First-principles data

* ZrSiS (space group P4/nmm), (001) surface: r2SCAN meta-GGA workfunction 4.78 eV
* monoclinic Sb4(BO4)(PO4)(SO4)2 (space group Cm), nonmagnetic calculation: vdW-DF-cx volumetric mass density 4.31 g/cm^3
* tetragonal Cu2AlBS4 (space group I-4): HSE06 hybrid DFT calculated Eg (direct) 3.02 eV, volumetric mass density 3.72 g/cm^3, energy above the convex hull of competing phases 12 meV/atom
* monoclinic Ca2Mn3O8 (space group C2/m): HSE06, on the structure from r2SCAN, of the electrons alone, at long wavelengths optical birefringence 0.466, optical refractive index 2.202